Calculated properties

| compound | symmetry | system | functional | remark | result |
|---|---|---|---|---|---|
| methylated amorphous SiO₂ with 2.8 × 10¹⁴ Si-CH₃/cm² and 1.4 × 10¹⁴ OH/cm² (SiOCH model) | - | reaction O-H* + Ru(EtCp)2 → O-Ru(EtCp)* + EtCpH (Ru(EtCp)2 = bis(ethylcyclopentadienyl)ruthenium) at a full inhibitor layer of (dimethylamino)trimethylsilane (bound by SiMe3(NMe2) + H* → SiC3H9* + C2H7N; 0.7 per nm²), at a gas pressure of 10 Pa, in a 1.45 nm² simulation cell | transition-state theory on r2SCAN+rVV10 | not checked against measurements; one patch of a glass that a learned potential made; the slab may have a lower form; with estimated vibrations | Arrhenius activation energy of the reaction from the adsorbed state at 250 °C 2.37 eV; log10 of the attempt frequency for reaction from the adsorbed state in s⁻¹ at 250 °C 13.2; log10 of the rate constant from the adsorbed state in s⁻¹ at 250 °C -9.7; log10(k_−1/s⁻¹) for the reverse step at 250 °C 7.8; Arrhenius-form activation energy for release of the gaseous product from the surface at 250 °C 1.31 eV; log10(ν_des / s⁻¹) of the gaseous product at 250 °C 19.2 |
| Si | Fd3̄m, cubic | ordered alloy formed by replacing 1 out of every 8 Si atoms with C, electrically neutral P4̄3m cell of Si₇C, shear loading along [112̄] on (111), fully relaxed apart from the imposed shear | DFT (PBEsol) | - | true stress in shear at 21% strain 5.78 GPa; true stress in shear at 24.5% strain 5.68 GPa; true stress in shear at 28% strain 5.20 GPa |
| bare RuAl(110) | - | surface Ru atom (bonded to H, 6 Al and 4 Ru; 0.1 Å above the adsorbate-free surface's top heavy atom) beside reacted MeSH (split into CH3S (on Ru) and H (on Ru)), coverage 1.00 per nm² | PBEsol ΔSCF on r2SCAN+rVV10 geometries | its lab check passed, but had no case like this; its calibration, in a metal, may not carry over; other products may be lower | BE(Ru 3d5/2) relative to the Fermi edge with single-line experimental calibration 278.63 eV |
| isolated Ni atom on pristine Pnma-NiSi(010) (b < a, c) | - | - | RPBE | the same calculation in r2SCAN+rVV10 missed its lab check on metal adatoms; the thin slab distorts; the surface is metastable, as it has a lower form | adatom binding energy relative to the free atom (negative = bound) -4.715 eV |
| elementary step C₂H₄* + * → CH₂CH* + H* on Ru(101̄1) | - | - | harmonic transition-state theory on RPBE//rev-vdW-DF2 | - | 200 °C forward rate constant, log10(k/s⁻¹) 9.7; 300 °C forward rate constant, log10(k/s⁻¹) 10.3; 400 °C forward rate constant, log10(k/s⁻¹) 10.7; log10 of the backward rate constant in site⁻¹ s⁻¹ at 300 °C and unit coverages 7.1; log10 of the reactive sticking probability at 300 °C -0.2 |
| Si₃N₄(0001) (β phase) covered by OH at 6.0 per nm² and NH at 6.0 per nm² | - | etch step (*N)2(*NH)SiF + HF(g) + H2O(g) → (*N)(*NH)SiF2 + *NH + H2O(g) (HF breaking the Si-N back bond (to *N), with H2O as the proton's relay), surface unit cell of 1.50 nm² | ωB97M-V//r2SCAN+rVV10 with a CCSD(T) cluster correction | not checked against measurements; a better way to the gas may need less; the surface is metastable, as it has a lower form | product desorption energy 0.51 eV |
| reaction of Si(NH₂)(OH)₂-NH₂ (SiN cluster model) with liquid water to break the Si-N bond | - | in neat water with 3 additional explicit waters, associative route | ωB97M-V/C-PCM//B3LYP-D4 | this method missed its lab check | Gibbs free energy change at 25 °C on going from the separated reactants to transition state 4 (breaking of the Si-N bond) 1.0 kJ/mol; Gibbs free energy of the product complex relative to the separated reactants at 25 °C -38.9 kJ/mol |
| indium-doped wurtzite GaN (33.3% of cation sites) | - | (0001) film, -2% biaxial strain, one Ga₃₂In₁₆N₄₈ SQS, single-domain | DFT (r2SCAN) | not checked against measurements | elastic modulus C11 327 GPa; elastic modulus C12 148 GPa; elastic modulus C13 105 GPa; elastic modulus C33 363 GPa; elastic modulus C44 73 GPa |